## diamond cubic Si, substitutional indium atom adjacent to a carbon interstitial defect (In(Si)–Cᵢ), net spin 1 μB at charge 0 and 0 μB at charge -1
HISS results
offset ΔQ of the potential energy curve minima for charge states 0 and -1: 1.05 amu^½ Å
largest single-atom relaxation between charge states 0 and -1: 0.09 Å

## a-InGaZnO₄ (6.9 OH/nm²), band of the bend of OH bonded to Ga and Hf (the higher in wavenumber of 2 such; one mode per cell) at the reacting site after the step O-H* + HfCl4 → O-HfCl3* + HCl, 1.2 nm² cell
PBEsol results
remark: not checked against measurements; one small patch, and a learned potential made the glass; the product may have lower forms; rough, from few k-points
IIR per cell (in-plane, x + y): 290 km/mol

## Ru(0001)/amorphous Al₂O₃/Ru(0001) stack, model's only Ru atom bonded to nine Ru and two Al in the electrode in a stack
PBEsol on r2SCAN geometries results
remark: atoms' shifts narrowly missed their lab check; one small model of the interface; the stack has a lower, rebuilt form
Ru 3d initial-state BE shift from the mean line within the electrode: -0.33 eV

## RuO2 (space group P42/mnm), S migration by the interstitial mechanism
RPBE on rescaled r2SCAN geometries results
remark: not checked against measurements; run without spin, though r2SCAN would give the crystal moments; a lower path may have been missed
activation barrier for 3D migration neglecting zero-point vibrational energy: 1.39 eV
energy barrier to diffusion in 3D with zero-point vibrational energy from r2SCAN: 1.32 eV

## tetragonal rutile SnO₂, vanadium-for-tin substitution, charge 0, spin 1/2, about D2h symmetry, nucleus: V with 6 O at 1.95 to 1.97 Å, part of the defect and with the most spin
HSE06 results
remark: not checked against measurements
quadrupole coupling constant e²qQ/h for ⁵¹V: -9.15 MHz
quadrupolar asymmetry parameter ηQ: 0.23

## uncovered (0001) face of cobalt, surface Co atom (bonded to 9 Co, and to Cl of the adsorbate; 0.1 Å above the adsorbate-free surface's top heavy atom; one of 4 alike) beside intact adsorbed ZrCl4, coverage 1.19 per nm²
PBEsol ΔSCF on r2SCAN+rVV10 geometries results
remark: its lab check passed, but had no case like this; about the mean of a spin-split line
XPS chemical shift of Co 2p3/2 from the substrate component: -0.21 eV

## a single Bi adatom at an A step (with a square microfacet) of Pd(111)
RPBE results
remark: the same calculation in r2SCAN+rVV10 missed its lab check on barriers; the slab's magnetism may be an artefact
migration barrier on the upper terrace, by hopping: 0.087 eV
Ea for hopping along the step foot: 0.371 eV
interlayer hopping barrier Ea, upper step edge → lower terrace: 0.714 eV
Ehrlich-Schwoebel (ES) barrier, hopping mechanism, as descent saddle minus terrace saddle: 0.733 eV
downhill exchange barrier at the step, from the upper edge: 0.216 eV
ESB for descent by exchange (descent transition state relative to terrace transition state): 0.236 eV

## zinc blende InP (space group F4̄3m), selenium-for-phosphorus substitution adjacent to a missing phosphorus atom (SeP–VP), charge +1, spin 1/2, about C1 symmetry
r2SCAN on HSE06 geometries results
remark: this charge is never the stable one
total net spin on indium atoms: 0.63 electrons
total net spin on phosphorus atoms: 0.35 electrons
total net spin on selenium atoms: 0.02 electrons

## amorphous Ga-Zn oxide (Ga:Zn = 1:2), Ga atom (bonded to 4 O; 3.01 Å from the defect) at interstitial H (charge +1; as a hydroxyl; nearest metals Ga at 2.5 Å, Zn at 2.5 Å, Zn at 2.8 Å, Ga at 3.0 Å and Zn at 3.3 Å)
HSE06 on r2SCAN geometries results
remark: such values missed their lab check; a learned potential made the glass; includes a lasting rearrangement of the glass
nuclear quadrupole coupling constant C_Q of ⁷¹Ga: -8.8 MHz

## monoclinic ZrO₂, carbon-for-oxygen substitution adjacent to an yttrium-for-zirconium substitution (CO–YZr), charge +2, spin 1/2, on the O site with 3 Zr at a mean 2.09 Å, about C1 symmetry, nucleus: C with 2 O at 1.37 to 1.40 Å, 2 Zr at 2.31 to 2.54 Å and 1 Y at 2.67 Å, part of the defect and with the most spin
r2SCAN on HSE06 geometries results
remark: in a test radical the isotropic part was over 25% off the all-electron value
isotropic HFCC for ¹³C: 124 MHz
axial component b of the carbon-13 hyperfine tensor (A∥ = a + 2b): 57.7 MHz

## H₂O adsorbate on Ru(0001) with an existing adlayer of 1.9 C5H4Me per nm², 1.59 nm² cell
rev-vdW-DF2 results
net Bader charge of the adsorbate: -0.02 e
ΔΦ (after minus before adsorption): -0.07 eV
maximum harmonic vibrational wavenumber of the adsorbate: 3490 cm-1

## amorphous 4:1:1 indium-gallium-zinc oxide, O atom (bonded to 2 In and 1 Ga; 3.82 Å from the defect) at an O vacancy (charge +2; the missing O was bonded to 2 In and 1 Ga; nearest metals In at 2.0 Å, Ga at 2.1 Å, In at 2.7 Å, Zn at 3.1 Å and Ga at 3.1 Å)
LAK on r2SCAN geometries results
remark: such values missed their lab check; a learned potential made the glass
¹⁷O quadrupolar coupling constant C_Q: 4.01 MHz